Relaxed structures from a DFT study of SiH3N(CH3)2 adsorbed on Co/Si-terminated CoSi(100) precovered with 2.6 acac per nm²

They can include metastable forms and reference structures, such as a clean host or a free molecule. Learned potentials proposed many of the starting structures, and made any amorphous part.

A slab (C22Co64H37NO8Si65), relaxed in rev-vdW-DF2 with the first 64 atoms held:
197
Lattice="12.4992 0 0 0 12.4992 0 0 0 30" pbc="T T F"
Co 0 2.219 6
Co 6.25 2.219 6
Co 3.125 5.344 6
Co 9.374 5.344 6
Co 0 8.469 6
Co 6.25 8.469 6
Co 3.125 11.594 6
Co 9.374 11.594 6
Si 0.983 0 6.055
Si 7.232 0 6.055
Si 4.107 3.125 6.055
Si 10.357 3.125 6.055
Si 0.983 6.25 6.055
Si 7.232 6.25 6.055
Si 4.107 9.374 6.055
Si 10.357 9.374 6.055
Si 4.687 0.58 6.874
Si 10.937 0.58 6.874
Co 2.468 1.562 6.929
Co 8.718 1.562 6.929
Si 1.562 3.704 6.874
Si 7.812 3.704 6.874
Co 5.593 4.687 6.929
Co 11.842 4.687 6.929
Si 4.687 6.829 6.874
Si 10.937 6.829 6.874
Co 2.468 7.812 6.929
Co 8.718 7.812 6.929
Si 1.562 9.954 6.874
Si 7.812 9.954 6.874
Co 5.593 10.937 6.929
Co 11.842 10.937 6.929
Co 4.687 2.468 8.21
Co 10.937 2.468 8.21
Co 1.562 5.593 8.21
Co 7.812 5.593 8.21
Co 4.687 8.718 8.21
Co 10.937 8.718 8.21
Co 1.562 11.842 8.21
Co 7.812 11.842 8.21
Si 0.58 1.562 8.264
Si 6.829 1.562 8.264
Si 3.704 4.687 8.264
Si 9.954 4.687 8.264
Si 0.58 7.812 8.264
Si 6.829 7.812 8.264
Si 3.704 10.937 8.264
Si 9.954 10.937 8.264
Co 5.344 0 9.139
Co 11.594 0 9.139
Si 3.125 0.983 9.084
Si 9.374 0.983 9.084
Co 2.219 3.125 9.139
Co 8.469 3.125 9.139
Si 0 4.107 9.084
Si 6.25 4.107 9.084
Co 5.344 6.25 9.139
Co 11.594 6.25 9.139
Si 3.125 7.232 9.084
Si 9.374 7.232 9.084
Co 2.219 9.374 9.139
Co 8.469 9.374 9.139
Si 0 10.357 9.084
Si 6.25 10.357 9.084
Co 0.005 2.221 10.414
Co 6.27 2.22 10.419
Co 3.14 5.361 10.422
Co 9.387 5.355 10.417
Co 0.013 8.458 10.422
Co 6.243 8.457 10.432
Co 3.143 11.605 10.401
Co 9.399 11.615 10.419
Si 0.987 0.013 10.456
Si 7.241 0.004 10.483
Si 4.105 3.127 10.496
Si 10.348 3.124 10.509
Si 0.978 6.248 10.504
Si 7.233 6.246 10.498
Si 4.101 9.334 10.542
Si 10.356 9.358 10.499
Si 4.712 0.579 11.262
Si 10.951 0.568 11.301
Si 1.569 3.672 11.317
Si 7.824 3.692 11.323
Co 5.598 4.648 11.298
Co 11.84 4.642 11.314
Si 4.697 6.827 11.305
Si 10.937 6.81 11.299
Co 8.733 7.789 11.347
Si 1.569 9.936 11.288
Si 7.846 9.928 11.307
Co 5.61 10.85 11.348
Co 11.843 10.898 11.29
Co 2.493 1.547 11.357
Co 8.737 1.56 11.388
Co 2.489 7.785 11.395
Co 1.592 11.866 12.506
Co 7.867 11.855 12.544
Co 4.727 2.495 12.611
Co 10.969 2.469 12.627
Co 1.575 5.534 12.571
Co 7.848 5.576 12.581
Co 10.986 8.715 12.621
Si 0.584 1.564 12.75
Si 3.686 11.006 12.703
Si 6.849 1.576 12.797
Si 6.884 7.78 12.842
Co 4.712 8.686 12.826
Si 9.987 10.937 12.839
Si 3.709 4.616 12.888
Si 9.967 4.66 12.895
Si 0.619 7.812 12.867
Co 5.349 6.173 13.337
Co 11.622 6.193 13.341
Co 5.394 12.459 13.275
Si 0.108 10.319 13.422
Co 11.656 12.424 13.385
Co 2.17 2.985 13.53
Si 3.188 6.998 13.539
Co 8.52 9.29 13.454
Co 2.241 9.391 13.474
Si 6.416 10.327 13.498
Si 3.325 0.875 13.567
Si 9.56 0.875 13.627
Co 8.401 3.056 13.551
Si 0.06 4.053 13.594
Si 6.295 4.067 13.555
Si 9.481 7.136 13.619
C 4.806 9.172 14.934
O 5.639 10.338 15.021
H 0.251 0.285 15.249
O 2.811 0.804 15.207
C 1.816 1.793 15.2
C 8.082 1.943 15.248
O 2.728 7.192 15.194
C 3.394 9.519 15.225
O 9.142 1.016 15.296
O 8.478 9.785 15.327
H 6.662 0.315 15.398
O 6.218 4.245 15.401
O 9.158 6.968 15.353
C 2.374 8.545 15.363
O 0.118 4.193 15.468
C 2.251 3.133 15.592
C 8.411 3.332 15.61
H 6.52 8.03 15.599
H 3.229 10.516 15.655
C 0.54 1.216 15.79
H 5.936 1.909 15.767
H 12.189 1.906 15.798
H 4.97 7.133 15.768
C 5.451 8.12 15.838
C 6.844 1.303 15.852
H 3.253 3.212 16.024
C 1.292 4.078 16.03
C 7.363 4.201 16.025
H 11.682 6.223 16.02
H 0.315 8.243 15.963
H 9.396 3.493 16.061
C 9.953 7.389 16.339
C 1.228 8.743 16.318
H 1.014 9.813 16.447
C 9.029 9.712 16.455
H 1.9 5.972 16.722
H 0.775 0.903 16.824
C 10.938 6.386 16.822
H 7.06 1.127 16.922
H 7.389 6.149 16.882
H 5.367 8.469 16.887
C 9.87 8.637 16.894
H 9.122 11.794 16.914
H 10.469 5.405 16.983
C 1.601 5 17.156
C 7.463 5.1 17.209
H 1.492 8.321 17.306
C 8.772 10.863 17.39
H 7.684 10.968 17.526
H 11.459 6.715 17.73
H 2.429 4.622 17.768
H 8.394 4.954 17.768
H 0.711 5.157 17.778
H 10.462 8.816 17.792
H 10.232 1.448 17.91
H 6.604 4.905 17.871
H 9.253 10.728 18.367
H 8.917 2.476 18.54
H 11.874 3.276 18.618
C 9.667 1.715 18.827
H 9.122 0.821 19.164
H 10.52 4.238 19.274
C 11.234 3.427 19.513
N 10.52 2.222 19.891
H 11.873 3.775 20.337
H 12.211 0.189 20.557
Si 11.166 1.14 21.073
H 10.045 0.313 21.606
H 11.792 1.968 22.144

A slab (C22Co64H37NO8Si65), relaxed in rev-vdW-DF2 with the first 64 atoms held:
197
Lattice="12.4992 0 0 0 12.4992 0 0 0 30" pbc="T T F"
Co 0 2.219 6
Co 6.25 2.219 6
Co 3.125 5.344 6
Co 9.374 5.344 6
Co 0 8.469 6
Co 6.25 8.469 6
Co 3.125 11.594 6
Co 9.374 11.594 6
Si 0.983 0 6.055
Si 7.232 0 6.055
Si 4.107 3.125 6.055
Si 10.357 3.125 6.055
Si 0.983 6.25 6.055
Si 7.232 6.25 6.055
Si 4.107 9.374 6.055
Si 10.357 9.374 6.055
Si 4.687 0.58 6.874
Si 10.937 0.58 6.874
Co 2.468 1.562 6.929
Co 8.718 1.562 6.929
Si 1.562 3.704 6.874
Si 7.812 3.704 6.874
Co 5.593 4.687 6.929
Co 11.842 4.687 6.929
Si 4.687 6.829 6.874
Si 10.937 6.829 6.874
Co 2.468 7.812 6.929
Co 8.718 7.812 6.929
Si 1.562 9.954 6.874
Si 7.812 9.954 6.874
Co 5.593 10.937 6.929
Co 11.842 10.937 6.929
Co 4.687 2.468 8.21
Co 10.937 2.468 8.21
Co 1.562 5.593 8.21
Co 7.812 5.593 8.21
Co 4.687 8.718 8.21
Co 10.937 8.718 8.21
Co 1.562 11.842 8.21
Co 7.812 11.842 8.21
Si 0.58 1.562 8.264
Si 6.829 1.562 8.264
Si 3.704 4.687 8.264
Si 9.954 4.687 8.264
Si 0.58 7.812 8.264
Si 6.829 7.812 8.264
Si 3.704 10.937 8.264
Si 9.954 10.937 8.264
Co 5.344 0 9.139
Co 11.594 0 9.139
Si 3.125 0.983 9.084
Si 9.374 0.983 9.084
Co 2.219 3.125 9.139
Co 8.469 3.125 9.139
Si 0 4.107 9.084
Si 6.25 4.107 9.084
Co 5.344 6.25 9.139
Co 11.594 6.25 9.139
Si 3.125 7.232 9.084
Si 9.374 7.232 9.084
Co 2.219 9.374 9.139
Co 8.469 9.374 9.139
Si 0 10.357 9.084
Si 6.25 10.357 9.084
Si 0.991 0.028 10.433
Co 0.012 2.228 10.404
Co 6.26 2.224 10.429
Co 3.139 5.362 10.441
Co 9.381 5.355 10.421
Co 0.013 8.449 10.42
Co 6.243 8.444 10.447
Co 3.149 11.618 10.384
Co 9.395 11.604 10.408
Si 7.239 0.006 10.469
Si 4.106 3.131 10.524
Si 10.347 3.131 10.49
Si 0.986 6.245 10.522
Si 7.223 6.243 10.507
Si 4.109 9.322 10.535
Si 10.356 9.35 10.49
Si 4.724 0.589 11.285
Si 10.945 0.558 11.282
Si 1.574 3.683 11.333
Si 7.818 3.682 11.325
Co 5.59 4.655 11.349
Co 11.846 4.651 11.311
Si 10.936 6.809 11.296
Si 1.56 9.939 11.254
Si 7.857 9.926 11.288
Co 5.612 10.864 11.324
Co 11.833 10.901 11.275
Co 2.501 1.56 11.368
Co 8.728 1.55 11.363
Si 4.702 6.811 11.363
Co 2.5 7.792 11.41
Co 8.72 7.787 11.357
Co 1.579 11.861 12.459
Co 7.87 11.861 12.527
Co 10.959 2.45 12.576
Co 1.575 5.539 12.625
Co 7.841 5.563 12.594
Co 10.976 8.708 12.61
Si 3.668 11.023 12.627
Si 0.566 1.552 12.692
Co 4.718 2.485 12.675
Si 6.841 1.542 12.81
Co 4.72 8.726 12.846
Si 9.987 10.921 12.829
Si 3.677 4.597 12.93
Si 9.966 4.652 12.869
Si 6.866 7.736 12.89
Si 0.614 7.8 12.858
Co 5.358 12.419 13.348
Co 11.607 6.19 13.354
Co 2.241 9.432 13.426
Si 0.098 10.298 13.376
Si 6.45 10.3 13.413
Co 11.673 12.403 13.375
Co 8.465 3 13.52
Co 5.302 6.135 13.468
Co 8.502 9.299 13.461
Si 9.565 0.839 13.579
Si 3.305 0.86 13.591
Co 2.096 2.944 13.594
Si 0.008 4.034 13.571
Si 6.361 4.047 13.607
Si 3.167 7.084 13.61
Si 9.464 7.13 13.588
O 5.577 10.709 14.843
C 4.777 9.482 14.888
H 0.143 12.489 15.048
C 1.609 1.614 15.125
O 2.65 0.678 15.179
C 3.354 9.784 15.16
O 9.224 0.926 15.266
C 8.223 1.912 15.262
O 9.201 7.063 15.341
O 2.731 7.43 15.268
C 2.362 8.782 15.35
O 8.458 9.817 15.353
H 6.738 0.368 15.513
O 12.306 3.951 15.45
O 6.535 4.277 15.478
H 4.74 5.841 15.479
H 11.888 6.523 15.538
H 3.141 10.791 15.542
C 0.319 0.957 15.597
H 11.93 1.594 15.555
C 1.945 2.949 15.635
C 8.677 3.275 15.55
H 6.51 8.39 15.627
C 6.982 1.355 15.932
H 6.099 2 15.862
H 9.702 3.385 15.921
H 0.271 8.586 15.884
C 5.479 8.623 15.925
C 7.708 4.201 16.014
H 4.941 7.693 16.094
H 2.869 2.967 16.217
C 0.841 3.684 16.17
C 10.127 7.509 16.193
C 1.193 9.038 16.267
C 9.102 9.768 16.434
H 1.029 10.12 16.378
H 2.615 5.374 16.481
C 11.249 6.574 16.459
H 0.481 0.631 16.644
H 10.894 5.551 16.624
Si 4.064 5.325 16.766
C 10.047 8.744 16.778
H 5.517 9.201 16.868
H 9.24 11.835 16.95
H 7.23 1.201 16.999
H 4.515 3.927 17.026
H 7.496 6.061 17.067
C 7.933 5.063 17.211
H 11.887 6.905 17.288
H 1.389 8.613 17.269
C 8.869 10.899 17.401
H 8.998 5.144 17.457
H 7.785 11.027 17.542
C 0.75 4.028 17.624
H 10.742 8.963 17.591
H 0.6 5.106 17.775
H 3.305 7.869 17.752
H 12.369 3.51 18.042
H 7.426 4.585 18.066
H 1.647 3.709 18.168
N 4.395 6.141 18.256
H 9.352 10.728 18.372
C 3.847 7.44 18.602
H 4.644 8.153 18.886
H 5.438 4.519 19.101
C 5.16 5.554 19.339
H 3.15 7.359 19.46
H 6.084 6.126 19.553
H 4.563 5.536 20.272
